DFT results

[r²SCAN] Cu₄NiPt₇ (P-3m1): Fermi-level density of states = 0.60 per eV per atom
[r²SCAN] V3C (Cmcm): wavelength at the reflectance minimum = 400 nm, R at the reflectance dip = 52 %
[r²SCAN] AuInMgPt (F-43m): bulk modulus = 126 GPa
[r²SCAN] GaLa₂Rh₄Sn₃ (P-4m2): plasma energy ħω_p = 3.63 eV, RMS Fermi velocity = 3.93 ×10⁵ m/s, ρλ = 15.8 ×10⁻¹⁶ Ω m², lowest plasma frequency ω_p = 2.20 eV, highest plasma frequency ω_p in any direction = 4.16 eV, ρ_0λ along the best axis = 12.0 ×10⁻¹⁶ Ω m²
[r²SCAN] TiW (P2₁/m): Fermi-level density of states = 1.06 per eV per atom
[r²SCAN] LaHfPd2 (R-3m): 400–700 nm absorption cross section per volume of a sphere in water in the small-particle limit = 20 μm²/μm³, 700–1350 nm absorption cross section per volume of a sphere in water in the small-particle limit = 5.4 μm²/μm³
[r²SCAN] UNpGa (P-1): Bader partial charge averaged over U sites = 0.55 e, Bader partial charge averaged over Np sites = 0.12 e, Bader partial charge averaged over Ga sites = -0.67 e
[r²SCAN] AuCu₄Dy (F-43m): C11 = 199 GPa, C12 = 102 GPa, C44 = 42.4 GPa